DFT results

## Sb4S3Te3 in Cm
r2SCAN+rVV10 results
average electron effective mass: 0.35 m0

## hexagonal SrCaNI in P6₃mc
BEEF-vdW results
polycrystalline longitudinal sound velocity: 4.259 km s⁻¹
polycrystalline shear wave velocity: 2.450 km s⁻¹
Debye temperature from elastic constants: 274.2 K

## orthorhombic FeCu₄CoAl₆ in Amm2
PBEsol+DMFT results
largest persistent d-electron local moment in the paramagnet: 0.661 Bohr magnetons
max. instantaneous d moment: 1.713 Bohr magnetons
m*/m_band: 1.561

## orthorhombic CrSn₂ in Fddd
DFT (LDA) results
remark: doubtful: it includes the strain energy of another functional's geometry
formation energy: 0.1 eV atom⁻¹

## cubic Y₃ScIn₄ in Im3̄m
DFT-r2SCAN results
cell volume per atom: 26 Å^3/atom

## monoclinic ordered GeSe₀.₂₅Te₀.₇₅ in Pm, P = 6 GPa
DFT-HSE06 results
unit cell dimension a: 4.083 Å
lattice parameter b: 8.024 Å
cell parameter along the c axis: 5.740 Å
crystal density: 6.645 g/cc
mean nearest-neighbor separation: 2.686 Å
shortest bond length from Ge to its first coordination sphere: 2.590 Å

## cubic iron in Fm3̄m, [111] axis strained uniaxially by +1.5%
DFT-r2SCAN results
remark: doubtful
maximum spin magnetic moment on a single atom: 2.939 Bohr magnetons
strain energy per atom: 1.905 meV per atom
uniaxial stress σ (positive in tension): 2.951 GPa
observed: unstrained Fe (γ (fcc)): ordered moment 0.7 μB (for Fe, precipitates in fcc copper, 1.5-4.6 K, neutron diffraction)

## trigonal SrTlO₆Br in P312, keeping the SrTlO₆I lattice
MS2 results
remark: doubtful
hole conductivity effective mass (directional harmonic mean): 7.514 m0